Simulation summary

At the HSE06 level, the (100) surface plane of AlNiIrY2 (Imm2, no. 44) (8.3 Å film) shows a work function φ of 3.45 eV.